r2SCAN+rVV10 gives MoCl5 adsorbed on bare Ru(0001) (coverage 0.99 per nm², intact) a shortest bond from adsorbate Mo to surface Ru of 2.46 Å, a shortest bond from adsorbate Cl to surface Ru of 2.39 Å and a largest change in Mo-Cl bond length on adsorption of 0.350 Å.

optB88-vdW//rev-vdW-DF2 gives dissociation of adsorbed CH₂OH into HCHO* and H* on Si-terminated NiSi₂(111) (remark: the same calculation in rev-vdW-DF2 missed its lab check) an activation barrier from the adsorbed reactant of 0.92 eV.